DFT results

GGA-PBEsol gives the band of the scissor of SiH2 bonded to Cl and Si (one mode per cell) at the reacting site after the step SiH2Cl2(g) → SiH2Cl* + Cl* (at the two atoms of one dimer (bare Si and bare Si)) on Si (001) (2×1 phase, H-capped elsewhere) (simulation cell of 2.4 nm²) (remark: not checked against measurements; the product may have lower forms; rough, from few k-points) a sum of the two in-plane components of the infrared intensity per cell of 120 km/mol.

r²SCAN+rVV10 gives the band of the torsion of OH bonded to Mo (one mode per cell) at the reacting site after the step O-MoCl4* + H2O → O-MoCl3(OH)* + HCl (earlier: MoCl5 binds at O-H and loses Cl as HCl) on α-cristobalite SiO2(101) with 4.9 single silanols per nm² (1.6 nm² cell) (remark: not checked against measurements; the product may have lower forms; less sure, as it couples to atoms that were held) an infrared intensity per cell for polarization perpendicular to the surface of 61 km/mol.